DFT results

TaMo3Se4Te4 (space group P1) was studied in r2SCAN+rVV10, where its lattice constant a equals 3.456 Å, its cell length b equals 5.989 Å and its c equals 14.08 Å.
Within r²SCAN, Ga substituting for Al in Rh2CuAl (space group P4/mmm) (1 in 8) is found to have a lattice constant a of 4.179 Å, a c of 2.963 Å, a mean dopant–neighbour distance over the 8 closest atoms of 2.565 Å and a change in cell volume per atom of 0.138 %.
The W_{Zn} defect in kesterite CZGS (substituted fraction x = 1/4) was studied in r²SCAN, where its lattice constant a equals 5.307 Å, its c equals 10.62 Å, its mean dopant–neighbour distance over the 4 closest atoms equals 2.285 Å and its change in cell volume per atom equals 0.981 %.
Within PBEsol, the Br_{I} defect (5-fold site) in potassium iodoplatinate (space group P4/mnc) (substituted fraction x = 1/24) is found to have a lattice constant a of 7.372 Å, a c of 11.84 Å, an average nearest-neighbor distance at the doped site of 2.523 Å and a change in cell volume per atom of -0.533 %.
Within r²SCAN, ordered Mg0.5Zn0.5O (space group P3m1) is found to have a lattice constant a of 3.261 Å and a c of 5.127 Å.
Within r²SCAN, the As_{Ge} defect (site 3 of 5) in SnGe5Si8 (space group Imm2) (substituted fraction x = 1/10) is found to have a lattice constant a of 3.952 Å, a cell length b of 3.959 Å, a c of 39.19 Å, a mean dopant–neighbour distance over the 4 closest atoms of 2.471 Å and a change in cell volume per atom of -0.061 %.
W3Pt11 (space group Pm) was studied in r²SCAN, where its lattice constant a equals 4.829 Å, its cell length b equals 4.578 Å and its c equals 9.982 Å.
Within r²SCAN, In substituting for Sn in YZnSn (space group P63/mmc) (1 in 12) is found to have a lattice constant a of 4.462 Å, a c of 16.09 Å, a mean dopant–neighbour distance over the 3 closest atoms of 2.655 Å and a change in cell volume per atom of -0.160 %.